| crystal | system | functional | remark | result |
|---|---|---|---|---|
| α-cristobalite SiO2 (101) with silanol number α_OH = 4.9 nm⁻² (single silanols) | C atom (in C7H10HfN; bonded to H, 2 C and Hf; one of 5 alike) of the adsorbed product of the step O-Hf(C5H5)(NMe2)2* → O-Hf(C5H5)(NMeCH2)* + HNMe2 (earlier: HfCp(NMe2)3 binds at O-H and loses NMe2 as HNMe2), 0.61 nm⁻² coverage | r²SCAN+rVV10 | the product may have lower forms | d_C-H 1.08 Å; length of the shortest carbon–carbon bond 1.41 Å; longest C–C bond length 1.42 Å; d_C-Hf 2.51 Å; z coordinate relative to the highest non-hydrogen atom of the slab without adsorbate 3.3 Å |
| Ru(0001) surface with a 1/4 ML p(2×2) oxygen adlayer in hcp hollow sites | C atom (bonded to 2 H and O, and to Ru of the surface) of intact adsorbed HCHO, 0.99 nm⁻² coverage | r²SCAN+rVV10 | - | d_C-H 1.09 Å; d_C-O 1.41 Å; interatomic distance of the C-Ru bond (adsorbate to substrate) 2.13 Å; z coordinate relative to the highest non-hydrogen atom of the slab without adsorbate 0.8 Å |